CsK$_{4}$CuO$_{2}$Se (P4/mmm, No. 123), +1.5% [001] uniaxial strain, lateral dimensions fixed
functional: mBEEF
calculated band gap: 1.58 eV

ordered MgSe$_{0.2}$Te$_{0.8}$ (I$\bar{4}$m2, No. 119), ε$_{biax}$ = -3% in the (001) plane
functional: hybrid DFT (HSE06)
calculated band gap: 3.01 eV